We ran PET-OMat-S (machine-learned potential) on N<sub>3</sub>Ti<sub>2</sub>Zr in P-3m1 (P-3m1-ordered, unlike-pair fraction 17%) and found that its formation enthalpy is -1.8 eV/atom. When In<sub>2</sub>IrLi in Fm-3m is calculated with DFT-PBEsol, the formation enthalpy is -0.3 eV/atom. When AlGaInP<sub>3</sub> in Imm2 is calculated with PET-OMAD-S (machine-learned potential), the formation enthalpy is -0.4 eV/atom. We ran PET-OMat-S (machine-learned potential) on Ti3TlN in Pm-3m and found that its formation enthalpy is -0.8 eV/atom. When Pt2CdZn in P4/mmm is calculated with PET-OMAD-S (machine-learned potential), the formation enthalpy is -0.5 eV/atom. When WVO4 in Cmmm is calculated with DFT-PBEsol, the formation enthalpy is -2.2 eV/atom. When InGaAs2 in P3m1 is calculated with revTPSS, the formation enthalpy is -0.2 eV/atom. When AgMgSnZn in F-43m is calculated with DFT-PBE (remark: doubtful: it includes the strain energy of another functional's geometry), the formation enthalpy is 0.1 eV/atom. We ran DFT-PBE on Ca<sub>3</sub>Mg<sub>2</sub> in P4/mbm and found that its formation enthalpy is 0.0 eV/atom. We ran DFT-PBE on ordered Sn<sub>0.1</sub>Si<sub>0.4</sub>Ge<sub>0.5</sub> in R3m (remark: doubtful: it includes the strain energy of another functional's geometry) and found that its formation enthalpy is 0.1 eV/atom. When Al<sub>3</sub>As<sub>2</sub>N in P3m1 is calculated with PET-OMat-S+D3(BJ) (machine-learned potential), the formation enthalpy is -0.4 eV/atom. When Ag<sub>3</sub>Bi<sub>2</sub>Cs<sub>3</sub> in P-6m2 is calculated with DFT-PBE, the formation enthalpy is 0.1 eV/atom.